Simulation summary

[r2SCAN+rVV10] half-Heusler PtMnSb(110) surface, 11.0 Å thick layer: net spin moment = 1.40 μB/atom
[optB86b-vdW] ThCr2Si2-type Pd₂LaAs₂(100) surface, 8.7 Å thick layer: electron work function = 4.12 eV
[SevenNet-0 (machine-learned potential)] ScTaO₄ (scandium tantalate) (#36): ΔH_f = -3.12 eV per atom
[optB88-vdW] PtPdGe (#8), Pb_Ge center (next to 4 Pd and 5 Pt), 1/9 substitution: electronic DOS in a window of about ±0.4 eV centered on the Fermi energy = 0.254 states/eV per atom